Simulation summary

PBE run on thallium bismuth telluride (space group R3̄m, rhombohedral), (101̄0) surface, 5.3 Å film finished: electron affinity = 4.61 eV
PBEsol run on HgBa₂CuO₄ (space group P4/mmm, tetragonal), neutral copper antisite on the mercury site, 32-atom cell finished: mean outward shift of the defect site's first shell of neighbours = -0.202 Å, largest shift of a host atom = 0.202 Å
PBE run on Sb2STe2, neutral S vacancy in a sheet, 35-atom cell (remark: doubtful) finished: ionization potential = 4.93 eV
PBE run on Si7C (space group P3m1) finished: density = 2.420 g/cm³, mean distance to the nearest neighbour = 2.191 Å, lattice constant a = 3.678 Å, lattice constant c = 12.21 Å, mean distance from C to its 4 nearest neighbours = 2.126 Å, mean distance from Si to its 4 nearest neighbours = 2.289 Å
r2SCAN run on Rb₄F₂BrCl (space group P4/m, tetragonal) finished: mean electron mass = 0.43 electron masses
revPBE run on Sr₃Hg₂ (space group P4/mbm, tetragonal), (100) surface, 13.7 Å film (remark: doubtful) finished: density of states within about 0.2 eV of the Fermi level = 0.843 states/eV per atom
PBEsol run on tungsten digermanide (space group I4/mmm, tetragonal), (001) surface, 12.3 Å film finished: density of states within about 0.2 eV of the Fermi level = 0.699 states/eV per atom
rSCAN run on ZnCdO₂ (space group P4/mmm, tetragonal) finished: density of states within about 0.4 eV of the Fermi level = 0.023 states/eV per atom
LDA run on InGaS₂ (space group R3m, rhombohedral), free-standing 2D crystal, 1 layer (remark: doubtful) finished: electron affinity = 4.88 eV
WC run on NiCuAl₂ (space group P4/mmm, tetragonal), gold on the copper site, 25% Au (remark: doubtful: the average over energy may be far from the value at the Fermi level itself, and can even change the other way) finished: density of states within about 0.4 eV of the Fermi level = 0.253 states/eV per atom
optB86b-vdW run on titania (space group Pnma, orthorhombic) (remark: doubtful: it includes the strain energy of another functional's geometry) finished: energy of formation = -3.16 eV per atom [experiment: TiO2 (rutile, P42/mnm): formation enthalpy = -945 kJ/mol (298.15 K)]
LDA run on Nb₃B₂ (space group P4/mbm, tetragonal), (100) surface, 12.3 Å film finished: density of states within about 0.2 eV of the Fermi level = 0.523 states/eV per atom